Computed values

Within DFT-r2SCAN, AuCd5 in P-62m (remark: without LO-TO splitting) is found to have a top optical phonon of 150 cm⁻¹.

Within r2SCAN+D3(BJ)-ATM, tetragonal CaH6Mg2 in #123 ((110) in-plane biaxial strain of +2.4%, no out-of-plane cell relaxation) (remark: without LO-TO splitting) is found to have a top optical phonon of 1654 cm⁻¹.

Within DFT-PBEsol, orthorhombic Fe3Mn2 in #69 (remark: without LO-TO splitting) is found to have a top optical phonon of 320 cm⁻¹.

trigonal Mo3S6Te2Ti in #156 (ε_biax = -1.5% in the (0001) plane) was studied in rVV10 (remark: without LO-TO splitting), where its top optical phonon equals 422 cm⁻¹.

cubic AuMoZr2 in #225 (ε_biax = +3% in the (001) plane) was studied in PET-OMat-S (machine-learned potential) (remark: without LO-TO splitting), where its top optical phonon equals 202 cm⁻¹.

Within DFT-PBEsol, MgZn2S3 in R3m (remark: without LO-TO splitting) is found to have a top optical phonon of 377 cm⁻¹.

orthorhombic IrNb2Ru5 in #38 was studied in DFT-PBEsol (remark: without LO-TO splitting), where its top optical phonon equals 222 cm⁻¹.

Within DFT-PBEsol, rhombohedral Al5N2P3 in #160 (remark: without LO-TO splitting) is found to have a top optical phonon of 701 cm⁻¹.

Within HISS, L21 AlCu2Mn (remark: without LO-TO splitting) is found to have a top optical phonon of 260 cm⁻¹.

orthorhombic ordered Cd0.5Mg0.5S in #31 was studied in DFT-r2SCAN (remark: without LO-TO splitting), where its top optical phonon equals 352 cm⁻¹.

Within optB88-vdW, rhombohedral CaSSeY in #160 (remark: without LO-TO splitting) is found to have a top optical phonon of 275 cm⁻¹.

Within DFT-PBEsol, tetragonal tin monocarbide (SnC) in #136 (ε_[001] = -0.5%, uniaxial) (remark: without LO-TO splitting) is found to have a top optical phonon of 686 cm⁻¹.

trigonal ordered ZrS1.5Te0.5 in #156 (ε_biax = +1% in the (0001) plane) was studied in r2SCAN+rVV10 (remark: without LO-TO splitting), where its top optical phonon equals 322 cm⁻¹.

GaAl4N2P3 in I-4m2 was studied in DFT-HSE06 (remark: without LO-TO splitting), where its top optical phonon equals 622 cm⁻¹.

rhombohedral cesium bromodichloride (CsBrCl2) in #166 was studied in DFT-r2SCAN (remark: without LO-TO splitting), where its top optical phonon equals 270 cm⁻¹.

Within PET-OMat-S (machine-learned potential), rhombohedral F6MoPb in #148 (remark: without LO-TO splitting) is found to have a top optical phonon of 561 cm⁻¹.

Within PET-OMat-S (machine-learned potential), rhombohedral Li2NaP in #160 (remark: without LO-TO splitting) is found to have a top optical phonon of 460 cm⁻¹.

Within DFT-PBEsol, cubic KNaTe in #216 (remark: without LO-TO splitting) is found to have a top optical phonon of 135 cm⁻¹.

Within DFT-PBEsol, tetragonal NiRh5 in #123 (ε_[001] = -2%, uniaxial) (remark: without LO-TO splitting) is found to have a top optical phonon of 268 cm⁻¹.

cubic PbSr2 in #225 was studied in PET-OMat-S (machine-learned potential) (remark: without LO-TO splitting), where its top optical phonon equals 104 cm⁻¹.

tetragonal Al2CTe in #115 was studied in MACE-MPA-0 (machine-learned potential) (remark: doubtful: it relaxed to a cell whose proportions differ from the given one's by over 8%; without LO-TO splitting), where its top optical phonon equals 650 cm⁻¹.

Within DFT-PBEsol, trigonal BaO6PRh in #149 (remark: without LO-TO splitting) is found to have a top optical phonon of 731 cm⁻¹.

orthorhombic Mo3Ni2Ta in #42 was studied in DFT-PBEsol (remark: without LO-TO splitting), where its top optical phonon equals 348 cm⁻¹.

V2GeN in P63/mmc (on the lattice of Ti2GeN) was studied in DFT-r2SCAN (remark: without LO-TO splitting), where its top optical phonon equals 543 cm⁻¹.